First-principles data

amorphous In-Ga oxide (In:Ga = 1:2), O atom (bonded to 1 In and 2 Ga at 1.88 to 2.06 Å), defect-free, quenched sample 8 / HSE06 on r2SCAN geometries (remark: such values missed their lab check; a learned potential made the glass) / quadrupole coupling C_Q of ¹⁷O: 5.86 MHz
(110) surface of germanium with every outermost atom terminated by a single hydrogen atom, etch step (*Ge)GeF3 → *GeF + GeF2(g) (GeF2 leaving; once the site has reacted with 2 HF), 1.36 nm² surface cell / r2SCAN+rVV10 (remark: this method missed its lab check on desorption; may include the relief of strain in an etched pit) / reaction energy (to the separated products): 0.39 eV
clean (10-10) surface of GaN, intact adsorbed AlMe3, adsorbed at an areal density of 1.01/nm² / r2SCAN on r2SCAN+rVV10 geometries (remark: partly dissociated, with a bond stretched by over 18%; at best metastable, as a reacted form is lower) / shift of the vacuum level by the adsorbate (relative to the adsorbate-free surface): -0.20 eV
α-AlF3(01-12) at the pentacoordinated surface site, ligand transfer F* + AlH(CH3)2 → H* + AlF(CH3)2, which hands H to a top Al atom (originally bonded to 5 F), 1.92 nm² surface cell / r2SCAN+rVV10 (remark: the saddle may be that of another motion) / H-Al distance at the transition state (a bond that the reaction forms): 3.30 Å / Al-F distance at the transition state (a bond that the reaction forms): 3.51 Å / Al-H distance at the transition state (a bond that the reaction breaks): 1.72 Å / F-Al distance at the transition state (a bond that the reaction breaks, shorter of two): 1.65 Å / F-Al distance at the transition state (a bond that the reaction breaks, longer of two): 3.06 Å / lower bound on the transition state's imaginary frequency: 72 cm-1
vacancy-compensated Ba-doped Pca2₁ Hf0.5Zr0.5O2, Ba on 6.25% of cation sites and vacancies on 3.12% of O sites, (001)-oriented film at 0% biaxial strain, single Hf15Zr15Ba2O62 special quasirandom structure / r2SCAN+rVV10 / mean Born effective charge of Ba: 2.85 e / mean Born effective charge of Hf: 5.21 e / mean Born effective charge of Zr: 5.27 e / mean Born effective charge of O: -2.63 e
otherwise clean Si(001)-(2×1) surface, reaction Si2H5* → SiH(SiH3)* + H* (decomposition of an adsorbed fragment; the group's H moves to a surface Si atom that is two bonds from its site, and its Si atom bonds to a surface Si atom that is two bonds from its site) at the two atoms of one dimer (Si-Si2H5 and Si-H), 2.36 nm² surface cell / transition-state theory on HSE06-D3(BJ)//r2SCAN+rVV10 (remark: r2SCAN+rVV10 missed its lab check on barriers; a bare dimer is flat rather than buckled in some state; a lower path may exist; its electronic state is in doubt; other bonds change too; the reference surface relaxed to a lower form) / log10 of the rate constant of crossing the barrier in s⁻¹ (400 °C): 5.0 / log10 of the rate constant of crossing the barrier in s⁻¹ (600 °C): 7.1 / log10 of the rate constant of crossing the barrier in s⁻¹ (800 °C): 8.4
hafnium monocarbide (Fm-3m), [100] tensile deformation with full transverse and shear relaxation / DFT (r2SCAN) (remark: past the first instability in r2SCAN) / shortest Hf-C distance (among the unstrained crystal's neighbours, at the highest stress): 2.27 Å / longest Hf-C distance (among the unstrained crystal's neighbours, at the highest stress): 2.78 Å
otherwise clean AlN(10-10) surface, reaction GaCl3(g) + NH2* → NH(GaCl2)* + HCl(g) (exchange with a surface group; the two bonds swap partners) at a surface Al atom, H* on an N next to the site, 1.23 nm² cell / HSE06-D3(BJ)//r2SCAN+rVV10 (remark: not checked against measurements; the products lie above the transition state; the reference surface relaxed to a lower form; the saddle covers only part of the step; the surface rearranged as it relaxed) / activation barrier (from the adsorbed state): 2.40 eV / transition-state energy (relative to the separated reactants): -1.70 eV / overall barrier (largest rise from any state to a later one, desorption included): 3.18 eV
bare β-Si3N4 (0001) surface, surface Si atom (bonded to 4 N; 0.2 Å below the adsorbate-free surface's top heavy atom) beside reacted SF6 (split into F2S (on N) and 4 × F (on Si)), adsorbed at an areal density of 0.67/nm² / PBEsol ΔSCF on r2SCAN+rVV10 geometries (remark: its lab check passed, but had no case like this; the surface is metastable, as it has a lower form; other products may be lower) / core-level Si 2p3/2 binding energy (from the vacuum level of the adsorbate-free surface, calibrated to one measured line): 106.94 eV / core-level Si 2p3/2 binding-energy shift (relative to the substrate's own line): 0.22 eV
reaction Mo(CH2CHCH2)Cp(CO)2* → Mo(CH2CHCH2)(CO)2* + (Cp)* on Mo(321) / harmonic transition-state theory on optB88-vdW//rev-vdW-DF2 (remark: the same calculation in rev-vdW-DF2 missed its lab check on barriers) / log10 of the backward rate constant in s⁻¹ (300 °C, per site at unit coverages): -5.0
reaction Ru(cymene)(tmm)* → Ru(cymene)* + tmm* on Ru(0001) precovered with 7.5 O per nm², 1.59 nm² cell, cymene: p-cymene, tmm: trimethylenemethane / rev-vdW-DF2 (remark: this method missed its lab check on clean surfaces' barriers; the clean surface's value is doubtful; only an estimate, as no saddle converged; it binds differently on the clean surface) / energy of the transition state less that on the clean surface, both relative to the gas: -0.89 eV
reaction Hf(N(CH3)2)3(Cp)* + H* → Hf(N(CH3)2)2(Cp)* + HN(CH3)2* on Si-terminated HfSi(210) (axes b < c < a) / rev-vdW-DF2 (remark: this method missed its lab check; only an estimate, as no saddle converged) / activation barrier from the separately adsorbed reactants: 1.60 eV
gaseous Nb2(C3H9NSi)2(NMe2)6 (C3H9NSi has SMILES C[Si](C)(C)[N-2]), corresponding to a hypothetical crystal of space group P-1 with a primitive cell of 6 formula units, packed as in the Ta analogue / rev-vdW-DF2 / dipole moment: 1.12 D / mean Nb-N bond length: 2.044 Å / mean bridged Nb-Nb distance: 3.171 Å
Hf2Si2O5N2 (amorphous), reaction Si-O + NH3 → Si-NH2 + H-O of one molecule with one Si-O bond, single bond site chosen for a low-lying transition state (Si–O, 1.61 Å), Si attacked with 3 O and 1 N bonded, O leaving with 1 Si and 1 Hf bonded at 166° to the bond / r2SCAN+rVV10 (remark: this method missed its lab check on reaction energies; a learned potential made the glass; other bonds change too; the search is unsure in glasses with a metal; the attacked bond doesn't fully break) / free energy of reaction (each gas at 1 bar, 25 °C): 0.92 eV / free energy of reaction (each gas at 1 bar, 400 °C): 1.58 eV / free energy of reaction (each gas at 1 bar, 900 °C): 2.42 eV
4H-SiC(0001) passivated with one OH group per surface silicon, band of the bend of OH bonded to Mo and Si (the lower in wavenumber of 2 such; one mode per cell) at the reacting site after the step O-H* + MoO2Cl2 → O-MoO2Cl* + HCl, cell area 1.0 nm² / rev-vdW-DF2 (remark: an idealized termination; the product may have lower forms) / harmonic wavenumber: 1015 cm-1
cubic aluminium arsenide, defect pair of O at the As position and O at the As position, charge +2, C2v symmetry, local vibrational mode: the 3rd highest of 10 found about its light atoms, shared by the defect's O and O / HSE06 at r2SCAN's lattice (remark: further local modes may be missing) / harmonic wavenumber (64-site cell, one k-point): 476 cm-1